First-principles data

Zr2Hf3S5Te5 [P3m1], +1.5% biaxial strain in the (0001) plane by PBE+D3(BJ) (remark: doubtful) -> D(E) averaged from about 0.4 eV below to about 0.4 eV above E_F 0.232 states/eV per atom
covellite CuS [P63/mmc], +3.6% uniaxial strain along [0001] by revPBE -> D(E) averaged from about 0.4 eV below to about 0.4 eV above E_F 0.317 states/eV per atom, strain energy per atom 9.225 meV atom⁻¹, stress along the uniaxial loading direction (positive for tension) 4.302 GPa